Calculations on the reaction HI* → H* + I* on Ru(0001) precovered with 11.8 O per nm² (1.02 nm² cell) with rev-vdW-DF2 (remark: this method missed its lab check on clean surfaces' barriers; the clean surface's value is doubtful; the saddle is mainly another motion than the bond's breaking) yield a transition-state energy relative to that on the clean surface, both referenced to the gas phase of 0.45 eV.
With r2SCAN+rVV10, we obtain for the reaction OH* + N2H4 → NHNH2* + H2O (surface group's replacement) on hydroxylated α-Al$_2$O$_3$(0001) surface with 15.3 nm⁻² of bridging OH (1.37 nm² supercell) (remark: not checked against measurements; a higher saddle may lie on the way; the product isn't quite the equation's) an activation energy E$_a$ measured from the adsorbed state of 3.06 eV, a ΔE$_{TS}$ (vs. separated reactants) of 2.37 eV and an E$_a$,rev (from adsorbed products) of 0.28 eV.
Calculations on the band of the antisymmetric C-H stretch of CH3 bonded to Si (6 modes per cell) at the reacting site after the step SiMe3(NMe2) → SiMe3* + NMe2* on pristine InP(110) (cell area 1.5 nm²) with rev-vdW-DF2 (remark: the product may have lower forms) yield an intensity-weighted mean harmonic frequency of 2998 cm⁻¹.
Calculations on the gas-phase reaction Nb(SiH3)F4 → NbF4 + SiH3 with a collision-limit estimate on ωB97M-V//PBE0-D3(BJ) (remark: not checked against measurements) yield a log10 of an upper bound on the high-pressure rate constant in s⁻¹ at 200 °C of -0.9, a log10 of an upper bound on the high-pressure rate constant in s⁻¹ at 300 °C of 2.4 and a log10 of an upper bound on the high-pressure rate constant in s⁻¹ at 400 °C of 4.7.
Calculations on an ordered monolayer of the amine C10H6F17N (R-NH2 → RNH2*, R = 1H,1H,2H,2H-perfluorodecyl) on bare Pd(111) surface with BEEF-vdW on rev-vdW-DF2 geometries (remark: this kind of calculation missed its lab check; r2SCAN+rVV10's magnetism here may be an artefact) yield a most stable coverage by energy per molecule (among 2.54, 3.05 and 3.81) of 2.54 molecules/nm².
With DFT-r2SCAN, we obtain for Sn_Ga substitutional defect at a 90° Shockley partial with As core in gallium monoarsenide (GaAs) in F$\bar{4}$3m (Burgers vector 1/6⟨112⟩, line along ⟨110⟩, glide plane (111), core structure: glide set, with the double-period reconstruction, one defect per 16.0 Å of line) a d$_{NN}$(Sn) at the dislocation core, q = -1 of 2.57 Å, a net atomic charge of Sn at the dislocation core from Löwdin population analysis, charge state -1 of 0.46 e, a distance of the lowest-energy site from the dislocation core centre, charge state -1 of 0.5 Å and an excess Voronoi volume of its most stable site in the clean dislocation core, for charge state -1 of 3.0 %.
With r2SCAN+rVV10, we obtain for the reaction C-C + HBr → C-Br + H-C of one molecule with one C-C bond in hydrogenated amorphous carbon (a-C:H) with 36% H (modelled as C96H54) (at one 1.57 Å bond picked as typical, with the attacked C bonded to 1 H and 3 C, and the leaving C to 4 C at angles of 98°, 104° and 121° to the bond, with the molecule beside it, before it reacts) (remark: the glass is a bond-switching model) a Bader charge on the attacked C atom of 0.02 e, a QTAIM charge of the leaving C atom of 0.01 e, a Bader charge on the Br atom of the molecule of -0.24 e and a QTAIM charge of the transferred H atom of 0.21 e.
With transition-state theory on r2SCAN+rVV10, we obtain for a V adatom on bare TiN(100) (remark: this method missed its lab check on barriers; the program warned about an electronic state) a jump rate per path along the easiest diffusion direction at 25 °C of 200000 s⁻¹, a jump rate per path along the easiest diffusion direction at 100 °C of 4.7e+06 s⁻¹, a jump rate per path along the easiest diffusion direction at 250 °C of 1.7e+08 s⁻¹ and a jump rate per path along the easiest diffusion direction at 400 °C of 1.2e+09 s⁻¹.
With RPBE, we obtain for gallium(III) antimonide (GaSb) in F$\bar{4}$3m (biaxial tension, ε$_{xx}$ = ε$_{yy}$, σ$_{zz}$ = 0, z ⊥ (100)) (remark: not checked against measurements) a theoretical biaxial strength at the first true-stress peak of 5.94 GPa and an engineering strain at the ideal biaxial strength of 17 %.
Calculations on a pair made of an Y atom occupying an Al lattice site and a B atom occupying an Al lattice site in wurtzite aluminium nitride (charge -1, Cs symmetry, local vibrational mode: the 2nd highest of 3, mostly of atoms other than the defect's B, in a phonon gap) with HSE06 at r2SCAN's lattice (remark: its lab check passed, but had no case like this) yield a harmonic frequency ω of 606 cm⁻¹.
Calculations on the V_Ti–He complex in titanium monosilicide (TiSi) in Pnma with RPBE on rescaled r2SCAN geometries (remark: not checked against measurements) yield a log10 of the vacancy concentration per host atom required to trap 50% of the He at 100 °C of -37.6, a log10 of the vacancy concentration per host atom required to trap 50% of the He at 400 °C of -20.8 and a log10 of the vacancy concentration per host atom required to trap 50% of the He at 800 °C of -13.0.
With r2SCAN ΔSCF on r2SCAN+rVV10 geometries, we obtain for a surface Ta atom (bonded to 3 N, and to Ru of the adsorbate; level with the adsorbate-free surface's top heavy atom; one of 3 alike) beside reacted RuO4 (split into Ru (on Ta) and 4 × O (on Ta)) on bare θ-TaN(0001), ending in Ta (adsorption density 1.12 nm⁻²) (remark: its lab check passed, but had no case like this; the surface is metastable, as it has a lower form; its calibration, in a metal, may not carry over; other products may be lower) a Ta 4f7/2 core-level binding energy relative to E$_F$ (calibrated against one experimental peak) of 22.87 eV.
Calculations on a parallel bilayer of GaSe-type AlSe on ZrS2 with its upper layer shifted 7/12 of the cell's long diagonal from AbC CaaC stacking (letters from the bottom, anions uppercase, strained to a common lattice, AbC AbbA reached at 1/3) with r2SCAN+rVV10 (remark: not checked against measurements) yield an energy relative to AbC AbbA stacking of 15.86 meV per unit cell, an interlayer distance between facing atomic planes of 3.279 Å and a potential step (top vacuum minus bottom vacuum) of 79.3 mV.
With DD-PBE0 on HSE06 geometries, we obtain for Tc on Mg's site in MgO in Fm-3m (charge 0, spin 1/2, about D4h symmetry, nucleus: O with 5 Mg at 2.03 to 2.09 Å and 1 Tc at 2.21 Å, 2.21 Å from the atom with the most spin, mean of 2 alike) an a$_{iso}$(¹⁷O) of 0.94 MHz, a ¹⁷O anisotropic HFCC A$_{aniso}$ (A∥ = A$_{iso}$ + 2A_aniso) of -0.05 MHz, a ¹⁷O quadrupolar coupling constant C$_Q$ of -2.32 MHz and a Voronoi spin population of the atom of -0.004 electrons.
Calculations on the dissociation of adsorbed N$_2$H$_4$ into adsorbed NH$_2$NH and H on CO-precovered Mo(110) (12.5 CO per nm²) (surface cell area 1.12 nm²) with RPBE//rev-vdW-DF2 yield an E$_a$ of the reverse step, with the products adsorbed apart as the reference of 1.67 eV and a transition-state energy relative to that on the clean surface, both referenced to the gas phase of 1.76 eV.
With HSE06 ΔSCF on r2SCAN+rVV10 geometries, we obtain for an F atom (bonded to Zr of the surface) of reacted SiMe3F (split into C3H9Si (on O) and F (on Zr)) on clean monoclinic ZrO$_2$($\bar{1}$11) surface (adsorption density 0.75 nm⁻²) (remark: not checked against measurements; other products may be lower) a core-level F 1s binding-energy shift (relative to F bonded to Si in gaseous SiMe3F) of -2.86 eV.